Simulation summary

orthorhombic BaYCuS3 (Cmcm) / r2SCAN meta-GGA / enthalpy of formation -1.99 eV per atom
Hg2NpO4 (C2/c) / r2SCAN+rVV10 / energy cost of exfoliation per unit area (ΔE_exf) 33.18 meV Å⁻²
cubic V6PtGe (Pm-3) / OFR2 / volume per atom 13.3 Å³/atom
monoclinic Ca2ZnGe2 (C2/m) / HSE06 hybrid DFT / computed energy gap 0.00 eV